rev-vdW-DF2//r²SCAN+rVV10 run on clean (110) surface of molybdenum, tricarbonyl(trimethylenemethane)ruthenium adsorbed on a full inhibitor layer of (dimethylamino)trimethylsilane (bound by SiMe3(NMe2) → SiC5H14N* + ½ H2; 2.0 per nm²), less one molecule per cell,, 1.54 nm² supercell (remark: not checked against measurements; the adsorbed molecule has taken so much charge that it has all but reacted) finished: molecular adsorption energy, E(surface + molecule) − E(surface) − E(molecule) = -5.05 eV